Calculated properties

compound; symmetry; theory; result
trigonal RbTlCr2O8; P-3, No. 147; r2SCAN; "effective mass of electrons in the (001) plane 1.9 m₀; me*[001] 8.9 m₀"
cubic TaCoIrCu; F-43m, No. 216; r2SCAN; "Ta 5d PDOS at EF (states/eV/Ta atom) 0.36; Co 3d PDOS at EF (states/eV/Co atom) 0.45; Ir 5d PDOS at EF (states/eV/Ir atom) 0.27; Cu 3d PDOS at EF (states/eV/Cu atom) 0.15"